Simulation summary

Task: estimate the HSE06 result for CsYMnBr6 (cesium yttrium manganese bromide) (P312).
Answer: electron effective mass m* 0.65 m_0

Q: What does r2SCAN give for Rb2ZnGe (rubidium zinc germanide) (Cmcm)?
A: The electron effective mass m* is 0.35 m_0.

Q: What does r2SCAN+rVV10 give for a two-dimensional (2D) nanosheet of HfSn2S4Se2 (C2/m) (number of layers: 2)?
A: The electron effective mass m* is 0.63 m_0.

Task: estimate the r2SCAN+D3(BJ) result for AlInGa4Te3S3 (Cm).
Answer: electron effective mass m* 0.33 m_0

Q: What does revTPSS give for Na4Al2Sc2Te3Se5 (Cm)?
A: The electron effective mass m* is 0.36 m_0.

Q: What does PBEsol+D3 give for Sr3AsSb (Pmmn)?
A: The electron effective mass m* is 0.42 m_0.

Q: What does rVV10 give for YNbIr2Sb2 (yttrium niobium iridium antimonide) (Pmn21)?
A: The electron effective mass m* is 0.70 m_0.

Q: What does WC give for Hg2ZnS3 (Cmc21) (remark: doubtful: the gap is so narrow that the bands may be inverted)?
A: The electron effective mass m* is 0.04 m_0.

Task: estimate the HSEsol result for Sn2PtSe6 (tin platinum selenide) (R-3).
Answer: electron effective mass m* 0.73 m_0

Task: estimate the r2SCAN+D3(BJ) result for Mo3S2Se3Te (Cm) (remark: doubtful).
Answer: electron effective mass m* 0.62 m_0

Task: estimate the mTASK result for AlGa3Sb2As2 (Amm2).
Answer: electron effective mass m* 0.08 m_0

Task: estimate the GAM result for Li2Pb2S3 (lithium lead sulfide) (C2/m).
Answer: electron effective mass m* 0.36 m_0

Q: What does PBEsol give for SnC7 (tin carbide) (P-43m)?
A: The electron effective mass m* is 0.48 m_0.

Task: estimate the HSE06 result for a two-dimensional (2D) nanosheet of Ca2MnBr6 (calcium manganese bromide) (C2/m) (number of layers: 2).
Answer: electron effective mass m* 0.94 m_0

Q: What does r2SCAN give for Mg2Cd2AsSe2I (P1)?
A: The electron effective mass m* is 0.17 m_0.

Task: estimate the r2SCAN result for Mg2Cd3Se3Te2 (R3m).
Answer: electron effective mass m* 0.13 m_0

Q: What does HSE12s give for a sheet of Te2As2S (R-3m) (3 layers)?
A: The electron effective mass m* is 0.09 m_0.

Q: What does HSE06 give for Tl2NiBr4 (thallium nickel bromide) (P4/mmm)?
A: The electron effective mass m* is 0.90 m_0.

Task: estimate the LDA result for Cd4Mg3ZnO8 (P1).
Answer: electron effective mass m* 0.18 m_0

Q: What does PBEsol give for intermetallic LiScPdSn (F-43m) (remark: doubtful)?
A: The electron effective mass m* is 1.13 m_0.

Task: estimate the LAK result for Mg2GaAl2InO8 (Cm).
Answer: electron effective mass m* 0.33 m_0

Task: estimate the r2SCAN result for Pb5SSe2Te2 (Immm).
Answer: electron effective mass m* 0.18 m_0

Task: estimate the LDA result for a sheet of NiCl2 (P63mc) (1 layer) (remark: doubtful).
Answer: electron effective mass m* 1.07 m_0

Q: What does PBEsol+D3(BJ) give for CdAl4AsP3S (Pm)?
A: The electron effective mass m* is 0.34 m_0.